DFT results

AuInO₂ (space group P6₃/mmc, no. 194) by DFT (r2SCAN) -> formation energy per atom -1.2 eV atom⁻¹